Simulation summary

[DFT-r2SCAN] amorphous InGaZnO4 with a low mass density of 5.24 g cm⁻³, In atom (bonded to 6 O; 3.96 Å from the defect) at an O vacancy holding one H (charge +1; as H on metal; the missing O was bonded to 1 In, 1 Ga and 1 Zn; nearest metals Zn at 1.9 Å, In at 2.2 Å, Zn at 2.7 Å, Ga at 2.9 Å and In at 3.2 Å) (remark: not checked against measurements; a learned potential made the glass; without the cell's charged background, about 0.2 eV higher per unit of positive charge; with the core hole its sign may differ): initial-state In 1s core-level shift (CLS) from the mean In binding energy in the defect-free film = -0.32 eV, initial-state In 1s core-level binding energy shift relative to the same atom in the defect-free structure = -0.04 eV
[DFT-r2SCAN] amorphous In2O3 (a-In2O3), In atom (bonded to 5 O; 3.69 Å from the defect) at interstitial H (charge -1; as H on metal; nearest metals In at 1.8 Å, In at 2.0 Å, In at 2.2 Å, In at 3.0 Å and In at 3.4 Å) (remark: not checked against measurements; a learned potential made the glass; usually not the lowest form at this charge; includes a lasting rearrangement of the glass; without the cell's charged background, about 0.2 eV higher per unit of positive charge; with the core hole its sign may differ): initial-state In 1s core-level shift (CLS) from the mean In binding energy in the defect-free film = -0.04 eV, initial-state In 1s core-level binding energy shift relative to the same atom in the defect-free structure = 0.06 eV
[DFT-r2SCAN] amorphous indium gallium zinc oxide with an atomic ratio of In:Ga:Zn = 4:2:3, In atom (with a share of the trapped electrons; neighbours O at 2.11, 2.18, 2.21 and 2.38 Å; nearest metal Ga at 2.76 Å; 3.03 Å from the defect) at interstitial H (charge -1; as a hydroxyl; nearest metals Zn at 2.7 Å, Ga at 2.7 Å, Zn at 2.7 Å, In at 2.8 Å and In at 3.0 Å) (remark: not checked against measurements; a learned potential made the glass; metals trap two of the electrons, and in HSE06 such forms are almost never as stable as charge +1; includes a lasting rearrangement of the glass; without the cell's charged background, about 0.2 eV higher per unit of positive charge; with the core hole its sign may differ): initial-state In 1s core-level shift (CLS) from the mean In binding energy in the defect-free film = 0.37 eV, initial-state In 1s core-level binding energy shift relative to the same atom in the defect-free structure = 0.58 eV
[DFT-r2SCAN] amorphous In-Ga-Zn oxide (In:Ga:Zn = 3:2:1), In atom (neighbours O at 2.02, 2.16, 2.19, 2.21 and 2.25 Å; nearest metal Ga at 2.96 Å; 2.54 Å from the defect) at an O vacancy (charge +2; the missing O was bonded to 3 In and 1 Ga; nearest metals In at 2.1 Å, In at 2.5 Å, In at 2.5 Å, Ga at 2.8 Å and Ga at 3.7 Å) (remark: not checked against measurements; a learned potential made the glass; without the cell's charged background, about 0.2 eV higher per unit of positive charge; with the core hole its sign may differ): initial-state In 1s core-level shift (CLS) from the mean In binding energy in the defect-free film = 0.21 eV, initial-state In 1s core-level binding energy shift relative to the same atom in the defect-free structure = 0.19 eV
[DFT-r2SCAN] amorphous In-Ga-Zn oxide (In:Ga:Zn = 2:1:1), In atom (bonded to 5 O; 3.90 Å from the defect) at an O vacancy holding one H (charge -1; as H on metal; the missing O was bonded to 1 In and 2 Ga; nearest metals Ga at 1.8 Å, In at 2.1 Å, Ga at 2.7 Å, In at 3.2 Å and Zn at 3.3 Å) (remark: not checked against measurements; a learned potential made the glass; it may ionize in a larger cell; metals trap two of the electrons, and in HSE06 such forms are almost never as stable as charge +1; includes a lasting rearrangement of the glass; without the cell's charged background, about 0.2 eV higher per unit of positive charge; with the core hole its sign may differ): initial-state In 1s core-level shift (CLS) from the mean In binding energy in the defect-free film = -0.21 eV, initial-state In 1s core-level binding energy shift relative to the same atom in the defect-free structure = 0.03 eV